Computed values

Task: estimate the PBEsol result for the band of the antisymmetric N-H stretch of NH2 bonded to Si (3 modes per cell) at the reacting site before the step N-H* + SiMe3(NMe2) → N-SiMe3* + HNMe2 on Si(100)-(2×1):H,NH2 (one of each per dimer, NH2 at the same end of every dimer in a row) (1.2 nm² cell).
Answer: ω_harm (intensity-weighted mean) 3485 cm⁻¹

Q: What does HSE06 give for a Pd dopant on a C site in 4H-SiC (on the 2b site with 4 Si neighbours at a mean 1.88 Å) (remark: less sure for a partly filled d or f shell; a charge may not be stable; the host's gap may be too narrow)?
A: The transition level ε(0/−1) measured from the VBM is 3.04 eV and the transition level ε(0/−1) measured down from the CBM is 0.10 eV.

Q: What does HSE06 at r2SCAN's lattice give for a P dopant on a Si site in zircon-type HfSiO4 (charge +1, D2d symmetry, local vibrational mode: the only one) (remark: its lab check passed, but had no case like this; may lie within the host's longitudinal optical band)?
A: The harm. freq. is 1148 cm⁻¹.

Q: What does rev-vdW-DF2 give for Ga in place of one Ni atom in the top plane of the ferromagnetic Ni(111) surface?
A: The z(Ga) − z(top atoms of clean surface) is 0.21 Å, the Ga offset from the lattice site is 0.21 Å, the r(Ga–nearest Ni) is 2.49 Å, the Bader charge on Ga is 0.31 e, the change in the slab's magnetic moment is -1.9 μB and the maximal displacement magnitude among host atoms is 0.01 Å.